Simulation summary

We ran SevenNet-l3i5 (machine-learned potential) on the (110) Sc₅CoGa₄ surface (P4/mmm) (4.5-Å-thick slab) and found that its surface energy is 0.9 J/m2.
When the (10-10) surface of YZr2N3 (P-3m1) (14.2 Å film) is calculated with DFT (PBEsol), the surface energy is 3.0 J/m2.
We ran SCAN+rVV10 on the (101̄0) SrNiCu₂ surface (R3̄m) (7.1-Å-thick slab) (remark: doubtful: it includes the strain energy of another functional's geometry) and found that its surface energy is 1.5 J/m2.
When the (101) BaSc₂As₂ surface (I4/mmm) (4.2-Å-thick slab) is calculated with PET-OMat-S (machine-learned potential), the surface energy is 0.7 J/m2.
When the (112̄0) Mo₃Ru₂Ni surface (P6̄m2) (5.4-Å-thick slab) is calculated with HISS (remark: doubtful: it includes the strain energy of another functional's geometry), the surface energy is 2.7 J/m2.
When the (112̄0) Sc₄Au₂CuGa surface (R3̄m) (11.7-Å-thick slab) is calculated with HSE12s (remark: doubtful: it includes the strain energy of another functional's geometry), the surface energy is 1.3 J/m2.
When the (112̄0) RbCdInCl₆ surface (P312) (10.0-Å-thick slab) is calculated with HISS (remark: doubtful: it includes the strain energy of another functional's geometry), the surface energy is 0.2 J/m2.
We ran HSE06 hybrid DFT on the (112̄0) In₃Cu₂Co₂Sb₃ surface (P3m1) (8.3-Å-thick slab) (remark: doubtful: it includes the strain energy of another functional's geometry) and found that its surface energy is 0.9 J/m2.
When the (101̄0) Pd₃In surface (P6₃/mmc) (9.8-Å-thick slab) is calculated with r²SCAN+SOC, the surface energy is 1.2 J/m2.
We ran DFT (PBEsol) on the (100) MgY₄In₃ surface (I4/mmm) (13.1-Å-thick slab) and found that its surface energy is 1.1 J/m2.
We ran DFT-LDA on the (0001) Ca₃WN₃ surface (P6₃/m) (5.0-Å-thick slab) (remark: doubtful: it includes the strain energy of another functional's geometry) and found that its surface energy is 0.9 J/m2.
We ran SevenNet-l3i5+D3(BJ) (machine-learned potential) on the (010) CaBiO₂Cl surface (P2₁/m) (8.2-Å-thick slab) and found that its surface energy is 0.7 J/m2.